NaAg2TlSe2 (space group P-3m1), (11-20) surface, 6.7 Å thick film / DFT (r2SCAN) / valence band maximum below the vacuum level: 5.01 eV
La6P5S (space group C2/m), (010) surface, 18.9 Å thick film / DFT (r2SCAN) / electron work function: 2.86 eV
TiCoGe (space group P63mc), (10-10) surface, 10.3 Å thick film / DFT (r2SCAN) / nearest-neighbor distance averaged over all atoms: 2.390 Å / film thickness t from the outermost nuclear positions: 9.235 Å / minimum nearest-neighbour distance: 2.332 Å
Cu3In (space group I4/mmm), (100) surface, 3.8 Å thick film / DFT (PBEsol) (remark: doubtful) / density of electronic states g(E) within roughly 0.2 eV on either side of the Fermi level: 0.410 states/eV per atom
Ru2PtNiAl4 (space group P4mm), substitutional In on the Ru site (14-fold site), 1/8 substitution / hybrid DFT (HSE06) / density of electronic states g(E) within roughly 0.4 eV on either side of the Fermi level: 0.213 states/eV per atom
Sn3S4Se2, neutral Se-on-Sn antisite (next to 5 S and 1 Se) in a sheet, 27-atom cell / PBEsol+D3(BJ) / electron affinity χ: 5.07 eV
SrRu2Ge2 (space group I4/mmm) / DFT (PBEsol) / density of electronic states g(E) within roughly 0.2 eV on either side of the Fermi level: 0.470 states/eV per atom
Sn3Si13 (space group Pm), substitutional Ge on the Si site (site 4 of 13), 1/26 substitution / hybrid DFT (HSE06) / calculated maximum bandgap in the neighbourhood of the Fermi energy: 0.475 eV / calculated energy gap between occupied and unoccupied states: 0.475 eV